First-principles data

| crystal | space group | case | theory | remark | conduction band minimum below the vacuum level [eV] |
|---|---|---|---|---|---|
| monoclinic InSb5Te9 | Cm, no. 8 | free-standing 2D crystal, 1L | HSE06+D3 | doubtful | 4.44 |
| monoclinic In3Al2P5(010) surface | Cm, no. 8 | 8.1 Å slab | DFT-PBEsol | - | 4.13 |
| KAuC2 | P4/mmm | (110) surface, 14.9 Å film | DFT-r2SCAN | - | 2.97 |
| orthorhombic AgPbI3 | Cmc21, no. 36 | free-standing 2D crystal, 2-layer slab | rev-vdW-DF2 | - | 4.03 |
| tetragonal BeZn4S5(100) surface | I-4m2, no. 119 | 5.6 Å slab | mBEEF | - | 3.74 |
| monoclinic KHgS(001) surface | C2/m, no. 12 | 14.2 Å slab | PBE0@PBE | - | 1.47 |
| orthorhombic BaTeI(010) surface | Immm, no. 71 | 9.7 Å slab | DFT-r2SCAN | - | 3.44 |
| hexagonal calcium zinc oxysulfide(11-20) surface | P63mc, no. 186 | 5.6 Å slab | HSEsol | - | 2.15 |
| trigonal CaTlSbCl6(11-20) surface | P312, no. 149 | 7.0 Å slab | DFT-HSE06 | - | 3.17 |
| CaTlI3 | - | free-standing 2D crystal | DFT-PBEsol | - | 2.74 |
| tetragonal Y2VAsO8(100) surface | I-4m2, no. 119 | 3.5 Å slab | EV93 | - | 2.84 |
| fluorite-type mercury difluoride(110) surface | - | 21.5 Å slab | DFT-PBEsol | - | 6.48 |